Simulation summary

compound & space group & system & method & result \\
\hline
Ti3CoPd2Ge3 & Amm2 & - & r2SCAN & density of states within about 0.2 eV of the Fermi level 0.704 states/eV per atom \\
CdI2-type HfS2 & - & freestanding sheet, thickness of 3 layers & PBE0@PBE & ionization potential 7.20 eV \\